DFT results

| crystal | symmetry | theory | density of states within about 0.2 eV of the Fermi level [states/eV per atom] |
|---|---|---|---|
| Au$_{2}$InY | P6$_{3}$/mmc | HSE06 | 0.412 |